With r2SCAN, we obtain for Cu4Au3Al [Immm] a L* value of 84, a CIELAB a* (+ red, − green) of 7, a CIE b* of 15 and a CIE 1976 a,b chroma of 16.
Calculations on Np2Co2In [P4/mbm] with r2SCAN yield an average Bader charge of Np of 1.00 e, an average Bader charge of Co of -0.83 e and an average Bader charge of In of -0.34 e.